Computed values

We ran HSE06 on a zirconium dopant on a hafnium site (ZrHf) (14-fold site) in Hf<sub>4</sub>NiGe<sub>4</sub> [C2/m, #12] (substituted fraction x = 1/12) and found that its density of states within about 0.4 eV of the Fermi level is 0.356 states/eV per atom.